AlVO3 in R-3, No. 148
functional: HSE
net spin moment: 0.00 μB/atom

Ag8Zn3Sc4VF28 in P-1, No. 2
functional: r2SCANh
calculated electronic band gap: 0.36 eV

MgGaF5 in C2221, No. 20
functional: r²SCAN
E_form: -3.29 eV per atom

TmFe4B in P6/mmm
functional: r²SCAN
remark: 4f moments left out
net spin moment: 1.39 μB/atom
experiment: saturation moment per atom = 0.193 μB (CeCo4B type, 4.2 K)